When rhombohedral Br6 Gd1 Sb1 [R3] is calculated with r2SCAN+rVV10, the theoretical energy gap is 2.84 eV.